Calculated properties

1. dried amorphous SiO2, with strained, exposed Si and 1.4 free OH per nm², reaction O-H* + Hf(NMe2)4 → O-Hf(NMe2)3* + HNMe2 (Hf(NMe2)4 = tetrakis(dimethylamido)hafnium) at a full inhibitor layer of butanethiol (bound by BuSH → C4H9S* + H*; 0.7 per nm²), 1.45 nm² cell: HSE06-D3(BJ)//r2SCAN+rVV10 (remark: not checked against measurements; from a constrained structure, not a true saddle; one patch of a glass that a learned potential made; the slab has a lower form) E_TS relative to the separated reactants -1.05 eV, activation barrier relative to the adsorbed state 1.11 eV
2. amorphous Al2O3 surface with an OH density of 7.2 nm⁻², reaction Mo(CO)6 → Mo(CO)5* + CO at a full inhibitor layer of pivalic acid (bound by tBuCOOH + OH* → C5H9O2* + H2O; 3.6 per nm²), 1.11 nm² cell: optB88-vdW//r2SCAN+rVV10 (remark: not checked against measurements; from a constrained structure, not a true saddle; one patch of a glass that a learned potential made; the slab has a lower form) E_TS relative to the separated reactants 5.50 eV, activation barrier relative to the adsorbed state 6.00 eV
3. amorphous Si3N4 with 4.3 NH2 and 4.3 NH per nm², reaction N-H* + MoO2Br2 → N-MoO2Br* + HBr at a full inhibitor layer of acetylacetone (enol) (bound by Hacac + NH2* → C5H7O2* + NH3; 3.4 per nm²), less one molecule per cell,, 1.16 nm² cell: HSE06-D3(BJ)//r2SCAN+rVV10 (remark: not checked against measurements; from a constrained structure, not a true saddle; its edge-sharing tetrahedra may be unusually reactive; one patch of a glass that a learned potential made; the products lie above the transition state; the slab has a lower form) E_TS relative to the separated reactants -0.01 eV, shift of the transition-state energy by the inhibitor, inhibited less uninhibited surface, each at its best site 1.19 eV
4. bare Ru(0001), reaction [C4H10O3P]H* + Ru(EtCp)(dmpd) → [C4H10O3P]Ru(EtCp)* + Hdmpd (Ru(EtCp)(dmpd) = (2,4-dimethylpentadienyl)(ethylcyclopentadienyl)ruthenium) at a full inhibitor layer of butylphosphonic acid (bound by BuPO3H2 → PC4H10O3* + ½ H2; 5.7 per nm²), 1.57 nm² cell: rev-vdW-DF2//r2SCAN+rVV10 (remark: not checked against measurements; from a constrained structure, not a true saddle; the reference layer relaxed to a lower form) E_TS relative to the separated reactants 6.86 eV, activation barrier relative to the adsorbed state 7.39 eV
5. bare Mo(110), reaction Mo(PhEt)2 → Mo(PhEt)* + PhEt* (Mo(PhEt)2 = bis(ethylbenzene)molybdenum) at a full inhibitor layer of ethanol (bound by EtOH → C2H5O* + ½ H2; 5.9 per nm²), 1.54 nm² cell: r2SCAN+rVV10 (remark: not checked against measurements; from a constrained structure, not a true saddle; the inhibitors move aside, over an unknown barrier; the top may be a constrained point on the way into the layer) E_TS relative to the separated reactants 3.29 eV, activation barrier relative to the adsorbed state 3.80 eV, shift of the transition-state energy by the inhibitor, inhibited less uninhibited surface, each at its best site 6.55 eV
6. clean TiN (100) facet, reaction Ru(tmm)(CO)3 → Ru(tmm)(CO)2* + CO* (Ru(tmm)(CO)3 = tricarbonyl(trimethylenemethane)ruthenium) at a full inhibitor layer of hexafluoroacetylacetone (enol) (bound by Hhfac → C5HO2F6* + ½ H2; 2.8 per nm²), less one molecule per cell,, 1.78 nm² cell: optB88-vdW//r2SCAN+rVV10 (remark: not checked against measurements; its electronic state is in doubt; the inhibitors move aside, over an unknown barrier) E_TS relative to the separated reactants 0.67 eV, activation barrier relative to the adsorbed state 1.47 eV, shift of the transition-state energy by the inhibitor, inhibited less uninhibited surface, each at its best site 1.24 eV, E(adsorbed products) − E(separated reactants) 0.35 eV
7. bare W(110), reaction HfCp(NMe2)3 → Hf(C5H5)(NMe2)2* + NMe2* (HfCp(NMe2)3 = (cyclopentadienyl)tris(dimethylamido)hafnium) at a full inhibitor layer of pyridine (bound by pyridine → C5H4N* + ½ H2; 4.7 per nm²), less one molecule per cell,, 1.48 nm² cell: optB88-vdW//r2SCAN+rVV10 (remark: not checked against measurements; a structure isn't fully relaxed; from a constrained structure, not a true saddle; the inhibitors move aside, over an unknown barrier) E_TS relative to the separated reactants 2.35 eV, activation barrier relative to the adsorbed state 3.48 eV, shift of the transition-state energy by the inhibitor, inhibited less uninhibited surface, each at its best site 4.58 eV
8. amorphous HfO2 with 6.7 OH per nm², reaction O-H* + HfCl4 → O-HfCl3* + HCl at a full inhibitor layer of 2,2,6,6-tetramethyl-3,5-heptanedione (enol) (bound by Hthd + OH* → C11H19O2* + H2O; 1.7 per nm²), 1.19 nm² cell: optB88-vdW//r2SCAN+rVV10 (remark: not checked against measurements; a surface atom is drawn up, over an unknown barrier; an unconfirmed saddle; one patch of a glass that a learned potential made) E_TS relative to the separated reactants 0.38 eV, activation barrier relative to the adsorbed state 0.97 eV, shift of the transition-state energy by the inhibitor, inhibited less uninhibited surface, each at its best site 1.87 eV